When a pair made of Nb on the Sn site and a Sn-site vacancy in rutile tin dioxide [P4_2/mnm, No. 136] (charge -2, spin 1/2, about C1 symmetry, nucleus: Sn with 6 O at 1.94 to 2.10 Å, 4.73 Å from the atom with the most spin) is calculated with DD-PBE0 on HSE06 geometries, the atomic spin population (Voronoi partitioning) is 0.000 electrons.

When 1.5×10²¹ cm⁻³ Tl-doped Si3Ge (P-4m2 host, Ge-site dopant fraction 12.5%) (neutral dopants arranged periodically in an ordered alloy, fixed undoped r2SCAN cell, without spin-orbit interaction) is calculated with TASK on r²SCAN geometries (remark: the same calculation in HSE06 missed its lab check), the rigid-band optical effective mass of the undoped host along the c axis at the same hole density is 0.344 m_e and the optical effective mass in the plane normal to c of the pure host with the Fermi level rigidly shifted to give the same hole density is 0.343 m_e.

We ran RPBE on rescaled r²SCAN geometries on C at a vacancy trap on the Si sublattice of niobium disilicide [P6_222, No. 180] (C coordinated by 3 Si) (remark: not checked against measurements) and found that its interstitial C–vacancy binding energy without zero-point correction (positive = attractive) is 1.69 eV and its C–vacancy binding energy (relative to interstitial C, positive for attraction, with r2SCAN ZPE correction) is 1.68 eV.

When gaseous Mo(acac)2 (name: bis(acetylacetonato)molybdenum) is calculated with binary-encounter-Bethe (BEB) theory on G0W0 levels//ωB97X-D3(BJ) (remark: not checked against measurements), the total electron-impact ionization cross section at 50 eV is 36.8 Å², the total electron-impact ionization cross section at 70 eV is 39.1 Å², the total electron-impact ionization cross section at 100 eV is 38.4 Å², the total electron-impact ionization cross section at 200 eV is 31.0 Å², the total electron-impact ionization cross section at 500 eV is 18.4 Å² and the total electron-impact ionization cross section at 1000 eV is 11.2 Å².

When Si on Hf's site next to Ta on Hf's site in HfO2 [Pca21] (charge +1, C1 symmetry, local vibrational mode: the 3rd highest of 3) is calculated with r2SCAN (remark: its lab check passed, but had no case like this; the structure may be metastable in r2SCAN; may lie within the host's longitudinal optical band), the ²⁸Si→³⁰Si isotope shift of the harmonic frequency for the defect's Si atom is -8.2 cm⁻¹.

When Cu on Zn's site next to N on O's site in wurtzite ZnO [P63mc] (charge +3, spin 1/2, about Cs symmetry) is calculated with r²SCAN on HSE06 geometries (remark: may be spin-contaminated), the integrated spin density summed over all Cu sites is -0.17 electrons, the integrated spin density summed over all N sites is 0.84 electrons, the integrated spin density summed over all O sites is 0.30 electrons and the integrated spin density summed over all Zn sites is 0.03 electrons.

When an Al atom dissolved interstitially in amorphous La2Hf2O7 (Fermi energy at midgap) is calculated with PBEsol on r²SCAN geometries (remark: not checked against measurements; a learned potential made the glass), the lowest-energy charge state is 3 e.

We ran r²SCAN+rVV10 on tetragonal P42/nmc Hf0.5Zr0.5O2 with Si and Ce substituting 6.25% and 6.25% of the cations, respectively (zero stress, one Hf14Zr14Si2Ce2O64 special quasirandom structure (SQS)) (remark: the tetragonal cell is distorted, and is tetragonal only on average) and found that its effective coordination number of Si is 4.0, its average bond length of Si is 1.659 Å, its effective coordination number of Hf is 6.3, its average bond length of Hf is 2.122 Å, its effective coordination number of Zr is 6.2 and its average bond length of Zr is 2.129 Å.

When sphalerite-structure AlN:(Sr,Ti) with 4.17 at.% Sr and 4.17 at.% Ti relative to all cations (zero stress, one Al44Sr2Ti2N48 special quasirandom structure (SQS)) is calculated with HSE06 on r²SCAN+rVV10 geometries (remark: not checked against measurements), the valence band offset relative to the wurtzite phase (anion-aligned) is 0.59 eV and the conduction band edge position relative to the wurtzite conduction band edge, aligned at the anions is -0.48 eV.

When a C atom (bonded to 3 H and N; one of 3 alike) of intact adsorbed NMe3 on bare Ge(100), with buckled dimers (p(2×2)) (coverage 0.78 per nm²) is calculated with HSE06 ΔSCF on r²SCAN+rVV10 geometries, the EB(C 1s) (adsorbate-free surface E_vac = 0, calibrated to one experimental line) is 290.94 eV.

When a pair made of Zn on the In site and Zr on the In site in bixbyite indium(III) oxide (charge +1, spin 1/2, on the In site with 6 O at a mean 2.19 Å and the In site with 6 O at a mean 2.19 Å, about C1 symmetry, nucleus: Zr with 6 O at 2.06 to 2.19 Å, part of the defect, 6.17 Å from the atom with the most spin) is calculated with HSE06, the ⁹¹Zr quadrupole coupling constant CQ is 32.9 MHz, the asymmetry parameter of the electric-field-gradient (EFG) tensor is 0.27 and the atomic spin population (Voronoi partitioning) is 0.000 electrons.

We ran r2SCAN on vacancy-mediated Rh diffusion in IrAl [Pm-3m, No. 221] (on the Al sublattice, in a pair with one Al vacancy) (remark: not checked against measurements; the ideal crystal is unstable in this method; may not be converged with the cell's size) and found that its binding energy of the solute–vacancy pair (positive values mean binding) is -0.18 eV.

When one adsorbed Mg atom on an Os(0001) substrate is calculated with PBEsol (remark: the same calculation in r2SCAN+rVV10 missed its lab check on metal adatoms), the adsorption energy relative to the free atom (negative = bound) is -2.723 eV.

When the reaction AsH3(g) + CH3* → AsH2* + CH4(g) (exchange with a surface group; the molecule's H atom bonds to the surface group's C atom, and the rest of the molecule stays on the surface) at a surface In atom on otherwise clean InP(110) surface (H* on an P next to the site, 1.47 nm² cell) is calculated with rev-vdW-DF2//r²SCAN+rVV10 (remark: not checked against measurements), the E_ads of the unreacted molecule (negative = bound) is -0.56 eV, the energy of reaction between isolated reactants and isolated products is -1.09 eV, the energy change from separated reactants to products still adsorbed on the surface is -1.27 eV and the energy cost of desorbing the gaseous product from the surface is 0.19 eV.

When the band of the scissor of NH2 bonded to Hf (mixed with the scissor of NH2 bonded to Hf and Si; 2 modes per cell) at the reacting site after the step N-HfCl(NH2)2* + NH3 → N-Hf(NH2)3* + HCl (earlier: HfCl4 binds at N-H and loses Cl as HCl, then NH3 replaces the grafted group's Cl with NH2, releasing HCl (twice)) on (0001)-oriented β-Si3N4 with 6.0 NH2 and 6.0 NH surface species per nm² (1.5 nm² per periodic cell) is calculated with rev-vdW-DF2 (remark: not checked against measurements; the product may have lower forms), the out-of-plane IR intensity per cell is 7.3 km/mol.

We ran ωB97M-V/SMD//B3LYP-D4 on the aqueous cleavage of the Si-C bond of Si(OH)F2-CH3 (a cluster model of a low-k organosilicate) by HF with H3O⁺ (3 further explicit waters, etchant at 1 mol/L, its parts already together, associative path) (remark: this method missed its lab check) and found that its ΔG(separated reactants → reactant complex) at 25 °C is 25.9 kJ mol⁻¹, its ΔG at 25 °C from the separated reactants to the first transition state (Si–F bond formation with hydrogen transfer) is 49.1 kJ mol⁻¹, its G_rel of the intermediate (adduct, 25 °C, separated reactants as reference) is 42.6 kJ mol⁻¹, its Gibbs energy of the second transition state relative to the separated reactants, Si–O forms, Si–C breaks and H transfer, 25 °C is 149.6 kJ mol⁻¹ and its product-complex free energy at 25 °C, referenced to the free reactants is -62.3 kJ mol⁻¹.

When a V_O+NH defect near the interface of orthorhombic-phase HfO2(100) on amorphous SiO2 (0.7 Å from interface 1, on the orthorhombic HfO2 side) is calculated with TASK (remark: one site in one model; the passivant doesn't stay bonded at the defect; includes a wider rearrangement of the stack; its depth differs with its charge; the same calculation in HSE06 missed its lab check), the ε(+6/+4) − E_VBM (orthorhombic HfO2) is 1.07 eV.

We ran harmonic transition-state theory on r²SCAN+rVV10//rev-vdW-DF2 on the elementary step CCHCHCHCHC* → CCHCHCHCC* + H* on N-covered Ir(111) with 3.9 preadsorbed N atoms per nm² (slab cell with a surface area of 1.03 nm²) (remark: the same calculation in rev-vdW-DF2 missed its lab check on clean surfaces' barriers) and found that its log10(k_rev/s⁻¹) at 300 °C, per site at unit coverages is 2.3.

We ran harmonic transition-state theory on RPBE//rev-vdW-DF2 on the reaction Ni(Cp)* + H* → Ni* + CpH* on Al-terminated NiAl(100) (remark: the saddle is only one stage's, and another may be higher; DFT didn't follow the whole path) and found that its base-10 logarithm of the per-site forward rate constant in s⁻¹ at 200 °C and unit coverages is -6.6, its base-10 logarithm of the per-site forward rate constant in s⁻¹ at 300 °C and unit coverages is -3.6, its base-10 logarithm of the per-site forward rate constant in s⁻¹ at 400 °C and unit coverages is -1.5 and its log10(k_rev/s⁻¹) at 300 °C, per site at unit coverages is 0.9.

When a single W adatom on Ru(0001) with 0.25 ML Ag substituted into the top layer is calculated with r²SCAN+rVV10 (remark: this method missed its lab check on metal adatoms; the slab's magnetism may be an artefact; the added element's arrangement is assumed), the adsorption energy relative to the free atom (negative = bound) is -7.152 eV.

We ran HSE06 on Zr on Si's site next to interstitial Cu in α-quartz SiO2 [P3221] (charge +2, spin 1/2, about C1 symmetry, nucleus: Cu with 4 O at 1.88 to 2.28 Å, part of the defect and with the most spin) and found that its atomic spin population (Voronoi partitioning) is 0.776 electrons, its integrated s spin density inside the atomic PAW sphere is 0.019 electrons, its site-projected net spin of p character (PAW sphere) is 0.001 electrons and its d-projected spin magnetization within the atom's PAW sphere is 0.758 electrons.

When a Cl atom (in Cl2HSi; bonded to Si) of reacted SiHCl3 (split into Cl2HSi (on Cu) and Cl (on Cu)) on bare Cu(100) (coverage 0.99 per nm²) is calculated with RPBE ΔSCF on r²SCAN+rVV10 geometries (remark: not checked against measurements; other products may be lower), the Cl 2p3/2 binding energy shift relative to Cl bonded to Si in gas-phase SiHCl3 (work function of the adsorbate-free surface added) is -3.11 eV.

We ran r²SCAN molecular dynamics on the recoil ejection of GeHSiCl3 from the surface of Si0.5Ge0.5(100)-(2×1):H surface (initially one H per dimer atom) with HCl added at a coverage of 3.3 nm⁻² (single-trajectory result for a 9.963 eV outward normal recoil of the whole GeHSiCl3 group, 1 Ge-Ge and 1 Ge-Si bonds to the surface, Ge 3.46 Å below the highest atom, 1.22 nm² cell at 0 K) and found that its ΔE_pot at 18.39 fs is 0.72 eV, its ΔE_pot at 35.99 fs is 1.82 eV, its ΔE_pot at 55.79 fs is 3.04 eV, its ΔE_pot at 90.99 fs is 4.95 eV, its ΔE_pot at 126.19 fs is 5.93 eV and its ΔE_pot at 137.19 fs is 6.14 eV.

When Hf on Al's site next to a vacancy of Al in α-Al2O3 [R-3c] (charge 0, spin 1, about C1 symmetry, nucleus: Al with 6 O at 1.82 to 1.98 Å, 1.93 Å from the atom with the most spin, mean of 2 alike) is calculated with HSE06 (remark: the isotropic part lacks core polarization), the a_iso(²⁷Al) is -11.9 MHz and the ²⁷Al anisotropic hyperfine constant b (A∥ = a + 2b) is 0.63 MHz.